Relaxed structures from a DFT study of the reaction C5H5* + H* → CpH (ligand's removal by adsorbed hydrogen; following CpH → C5H5* + H*) on bare Al(111)

They can include metastable forms and reference structures, such as a clean host or a free molecule. Learned potentials proposed many of the starting structures, and made any amorphous part.

A slab (Al64C5H6), relaxed in r2SCAN+rVV10 with the first 32 atoms held:
75
Lattice="11.281 0 0 -5.6405 9.7696 0 0 0 22.5" pbc="T T F"
Al 0 1.628 6
Al 2.82 1.628 6
Al 5.641 1.628 6
Al 8.461 1.628 6
Al -1.41 4.071 6
Al 1.41 4.071 6
Al 4.23 4.071 6
Al 7.051 4.071 6
Al -2.82 6.513 6
Al 0 6.513 6
Al 2.82 6.513 6
Al 5.641 6.513 6
Al -4.23 8.956 6
Al -1.41 8.956 6
Al 1.41 8.956 6
Al 4.23 8.956 6
Al 1.41 0.814 8.303
Al 4.23 0.814 8.303
Al 7.051 0.814 8.303
Al 9.871 0.814 8.303
Al 0 3.257 8.303
Al 2.82 3.257 8.303
Al 5.64 3.257 8.303
Al 8.461 3.257 8.303
Al -1.41 5.699 8.303
Al 1.41 5.699 8.303
Al 4.23 5.699 8.303
Al 7.051 5.699 8.303
Al -2.82 8.141 8.303
Al 0 8.141 8.303
Al 2.82 8.141 8.303
Al 5.641 8.141 8.303
Al 0.002 0.015 10.59
Al 5.635 0 10.584
Al 1.407 2.443 10.619
Al 7.037 2.448 10.562
Al -1.389 2.457 10.618
Al 4.227 2.452 10.599
Al -2.8 4.87 10.59
Al -0.014 4.877 10.581
Al 2.824 4.874 10.603
Al 5.655 4.9 10.572
Al -1.409 7.33 10.569
Al 1.417 7.325 10.574
Al 4.239 7.322 10.591
Al 7.045 7.327 10.582
Al -2.82 9.756 10.561
Al 2.818 9.761 10.56
Al 2.841 1.552 12.845
Al 8.432 1.613 12.805
Al -0.009 6.551 12.837
Al 5.639 1.625 12.888
Al 1.353 4.107 12.909
Al 4.3 4.118 12.883
Al 7.066 4.071 12.884
Al -2.816 6.517 12.88
Al 2.824 6.511 12.893
Al 5.654 6.528 12.908
Al -4.229 8.943 12.889
Al -1.403 8.946 12.9
Al 1.405 8.953 12.898
Al 4.227 8.957 12.889
Al 0.01 1.626 13.056
Al -1.425 4.076 13.115
H 2.904 3.234 13.69
H 9.091 2.021 15.533
C -1.254 2.561 15.511
C -1.115 3.972 15.489
C 0.032 1.984 15.552
C 0.282 4.256 15.647
H 0.242 0.935 15.719
C 0.974 3.051 15.685
H -1.917 4.676 15.67
H 2.039 2.932 15.821
H 0.711 5.241 15.76

A slab (Al64C5H6), relaxed in r2SCAN+rVV10 with the first 32 atoms held:
75
Lattice="11.281 0 0 -5.6405 9.7696 0 0 0 22.5" pbc="T T F"
Al 0 1.628 6
Al 2.82 1.628 6
Al 5.641 1.628 6
Al 8.461 1.628 6
Al -1.41 4.071 6
Al 1.41 4.071 6
Al 4.23 4.071 6
Al 7.051 4.071 6
Al -2.82 6.513 6
Al 0 6.513 6
Al 2.82 6.513 6
Al 5.641 6.513 6
Al -4.23 8.956 6
Al -1.41 8.956 6
Al 1.41 8.956 6
Al 4.23 8.956 6
Al 1.41 0.814 8.303
Al 4.23 0.814 8.303
Al 7.051 0.814 8.303
Al 9.871 0.814 8.303
Al 0 3.257 8.303
Al 2.82 3.257 8.303
Al 5.64 3.257 8.303
Al 8.461 3.257 8.303
Al -1.41 5.699 8.303
Al 1.41 5.699 8.303
Al 4.23 5.699 8.303
Al 7.051 5.699 8.303
Al -2.82 8.141 8.303
Al 0 8.141 8.303
Al 2.82 8.141 8.303
Al 5.641 8.141 8.303
Al 0.006 0.005 10.581
Al 5.638 0.002 10.582
Al -1.4 2.447 10.582
Al 7.041 2.448 10.57
Al 1.414 2.467 10.636
Al 4.23 2.453 10.598
Al -2.807 4.88 10.576
Al 0.017 4.868 10.599
Al 2.808 4.866 10.627
Al 5.655 4.901 10.569
Al -1.409 7.327 10.565
Al 1.419 7.33 10.569
Al 4.241 7.319 10.59
Al 7.047 7.326 10.584
Al -2.819 9.752 10.555
Al 2.822 9.763 10.57
Al 2.843 1.546 12.824
Al 8.441 1.616 12.843
Al -0.008 6.561 12.817
Al 0.003 1.636 12.946
Al 5.649 1.624 12.884
Al -1.436 4.071 12.944
Al 4.305 4.122 12.881
Al 7.064 4.074 12.889
Al -2.822 6.518 12.885
Al 2.818 6.512 12.888
Al 5.656 6.531 12.907
Al -4.234 8.946 12.893
Al -1.404 8.945 12.9
Al 1.408 8.959 12.899
Al 4.229 8.956 12.893
Al 1.344 4.12 13.18
H 2.974 3.183 13.704
C 1.037 3.97 15.443
H 1.782 1.865 15.627
C 0.943 2.545 15.569
C -0.301 4.473 15.571
H -0.573 5.517 15.631
C -0.404 2.191 15.654
C -1.176 3.392 15.657
H 1.924 4.543 15.687
H 10.49 1.191 15.792
H 9.033 3.452 15.791

A slab (Al64C5H6), relaxed in r2SCAN+rVV10 with the first 32 atoms held:
75
Lattice="11.281 0 0 -5.6405 9.7696 0 0 0 22.5" pbc="T T F"
Al 0 1.628 6
Al 2.82 1.628 6
Al 5.641 1.628 6
Al 8.461 1.628 6
Al -1.41 4.071 6
Al 1.41 4.071 6
Al 4.23 4.071 6
Al 7.051 4.071 6
Al -2.82 6.513 6
Al 0 6.513 6
Al 2.82 6.513 6
Al 5.641 6.513 6
Al -4.23 8.956 6
Al -1.41 8.956 6
Al 1.41 8.956 6
Al 4.23 8.956 6
Al 1.41 0.814 8.303
Al 4.23 0.814 8.303
Al 7.051 0.814 8.303
Al 9.871 0.814 8.303
Al 0 3.257 8.303
Al 2.82 3.257 8.303
Al 5.64 3.257 8.303
Al 8.461 3.257 8.303
Al -1.41 5.699 8.303
Al 1.41 5.699 8.303
Al 4.23 5.699 8.303
Al 7.051 5.699 8.303
Al -2.82 8.141 8.303
Al 0 8.141 8.303
Al 2.82 8.141 8.303
Al 5.641 8.141 8.303
Al 0.01 0.006 10.621
Al 2.807 0.013 10.595
Al 5.64 0.022 10.588
Al 8.469 0.002 10.594
Al 1.414 2.426 10.596
Al 4.246 2.447 10.593
Al 7.032 2.425 10.579
Al 9.862 2.451 10.576
Al -2.813 4.888 10.566
Al -0.007 4.886 10.578
Al 2.833 4.877 10.581
Al 5.619 4.88 10.574
Al -1.412 7.321 10.577
Al 1.406 7.326 10.587
Al 4.235 7.335 10.594
Al 7.053 7.315 10.575
Al 1.386 4.079 12.826
Al 7.075 4.086 12.796
Al -1.417 8.931 12.822
Al 8.45 1.636 12.894
Al -0.056 1.671 12.899
Al 2.871 1.66 12.918
Al -1.417 4.088 12.893
Al -2.81 6.499 12.891
Al -0.005 6.511 12.897
Al 2.821 6.52 12.898
Al 5.639 6.5 12.895
Al -4.223 8.884 12.899
Al 1.415 8.957 12.898
Al 4.244 8.964 12.918
Al 4.234 4.098 13.024
Al 5.667 1.617 13.09
H 1.401 0.803 13.77
C 5.305 1.728 15.491
C 5.402 3.142 15.543
C 4.103 3.684 15.534
C 3.912 1.403 15.575
C 3.182 2.589 15.591
H 6.322 3.707 15.605
H 3.505 0.405 15.662
H 6.117 1.042 15.692
H 2.109 2.676 15.69
H 3.855 4.723 15.705

A slab (Al64C5H6), relaxed in r2SCAN+rVV10 with the first 32 atoms held:
75
Lattice="11.281 0 0 -5.6405 9.7696 0 0 0 22.5" pbc="T T F"
Al 0 1.628 6
Al 2.82 1.628 6
Al 5.64 1.628 6
Al 8.461 1.628 6
Al -1.41 4.071 6
Al 1.41 4.071 6
Al 4.23 4.071 6
Al 7.051 4.071 6
Al -2.82 6.513 6
Al 0 6.513 6
Al 2.82 6.513 6
Al 5.64 6.513 6
Al -4.23 8.956 6
Al -1.41 8.956 6
Al 1.41 8.956 6
Al 4.23 8.956 6
Al 1.41 0.814 8.303
Al 4.23 0.814 8.303
Al 7.051 0.814 8.303
Al 9.871 0.814 8.303
Al 0 3.257 8.303
Al 2.82 3.257 8.303
Al 5.64 3.257 8.303
Al 8.461 3.257 8.303
Al -1.41 5.699 8.303
Al 1.41 5.699 8.303
Al 4.23 5.699 8.303
Al 7.051 5.699 8.303
Al -2.82 8.141 8.303
Al 0 8.141 8.303
Al 2.82 8.141 8.303
Al 5.64 8.141 8.303
Al 2.816 0.03 10.61
Al 5.642 0 10.58
Al 1.438 2.446 10.6
Al 4.21 2.429 10.609
Al 7.051 2.446 10.584
Al -1.41 2.47 10.581
Al -2.8 4.871 10.581
Al -0.013 4.873 10.611
Al 2.812 4.882 10.565
Al 5.646 4.89 10.583
Al -1.404 7.319 10.567
Al 1.403 7.323 10.568
Al 4.237 7.332 10.571
Al 7.047 7.328 10.567
Al 2.827 9.768 10.584
Al 5.64 9.763 10.56
Al -0.004 1.59 12.786
Al -2.846 6.521 12.805
Al 2.845 6.534 12.824
Al 5.655 1.623 12.884
Al 8.464 1.623 12.88
Al 1.426 4.085 12.95
Al 4.237 4.086 12.866
Al 7.052 4.074 12.882
Al 0.007 6.521 12.93
Al 5.637 6.518 12.88
Al -4.244 8.939 12.862
Al -1.4 8.942 12.873
Al 4.23 8.947 12.886
Al 1.421 8.953 12.89
Al -1.434 4.062 13.111
Al 2.828 1.616 13.204
H 2.77 1.662 14.825
C -1.121 4.24 15.416
C 0.156 3.602 15.505
C -0.879 5.649 15.54
H 0.329 2.536 15.559
C 1.147 4.586 15.558
C 0.497 5.861 15.592
H -1.642 6.411 15.624
H -2.06 3.76 15.663
H 2.204 4.407 15.7
H 0.988 6.815 15.729

A slab (Al64C5H6), relaxed in r2SCAN+rVV10 with the first 32 atoms held:
75
Lattice="11.281 0 0 -5.6405 9.7696 0 0 0 25" pbc="T T F"
Al 0 1.628 6
Al 2.82 1.628 6
Al 5.641 1.628 6
Al 8.461 1.628 6
Al -1.41 4.071 6
Al 1.41 4.071 6
Al 4.23 4.071 6
Al 7.051 4.071 6
Al -2.82 6.513 6
Al 0 6.513 6
Al 2.82 6.513 6
Al 5.641 6.513 6
Al -4.23 8.956 6
Al -1.41 8.956 6
Al 1.41 8.956 6
Al 4.23 8.956 6
Al 1.41 0.814 8.303
Al 4.23 0.814 8.303
Al 7.051 0.814 8.303
Al 9.871 0.814 8.303
Al 0 3.257 8.303
Al 2.82 3.257 8.303
Al 5.64 3.257 8.303
Al 8.461 3.257 8.303
Al -1.41 5.699 8.303
Al 1.41 5.699 8.303
Al 4.23 5.699 8.303
Al 7.051 5.699 8.303
Al -2.82 8.141 8.303
Al 0 8.141 8.303
Al 2.82 8.141 8.303
Al 5.641 8.141 8.303
Al 0.006 0.004 10.581
Al 5.638 0.002 10.583
Al -1.401 2.446 10.582
Al 7.041 2.448 10.57
Al 1.413 2.466 10.636
Al 4.23 2.453 10.598
Al -2.807 4.88 10.576
Al 0.016 4.868 10.599
Al 2.808 4.865 10.626
Al 5.655 4.9 10.569
Al -1.408 7.328 10.564
Al 1.419 7.33 10.569
Al 4.241 7.319 10.591
Al 7.047 7.326 10.584
Al -2.819 9.752 10.555
Al 2.822 9.762 10.57
Al 2.844 1.544 12.825
Al 8.441 1.617 12.842
Al -0.007 6.561 12.816
Al 0.003 1.635 12.947
Al 5.651 1.624 12.884
Al -1.438 4.07 12.946
Al 4.302 4.119 12.88
Al 7.063 4.075 12.89
Al -2.821 6.519 12.885
Al 2.818 6.511 12.889
Al 5.655 6.53 12.908
Al -4.233 8.945 12.892
Al -1.402 8.946 12.9
Al 1.41 8.959 12.9
Al 4.23 8.956 12.893
Al 1.342 4.118 13.174
H 2.975 3.176 13.706
C 1.038 3.96 15.442
H 1.781 1.855 15.628
C 0.943 2.536 15.571
C -0.299 4.466 15.569
H -0.57 5.51 15.626
C -0.404 2.185 15.661
C -1.175 3.385 15.663
H 1.927 4.533 15.681
H 10.489 1.185 15.799
H 9.035 3.447 15.795
